Simulation summary

Ni2ZnCu(110) surface (Fm-3m), 8.0 Å film by WC => calculated band gap 0.00 eV
Cu4InGa3O8 (P2/m), neutral antisite In on the Ga sublattice (InGa) (site 2 of 3), 32-atom cell, from the pure elements by PET-OMat-S (machine-learned potential) => formation energy 1.17 eV
Cd5Zn2S7 (R3m) by vdW-DF2 => formation energy -0.96 eV per atom
InGaSb2 (P3m1) by PBE => volume 33.3 Å³ per atom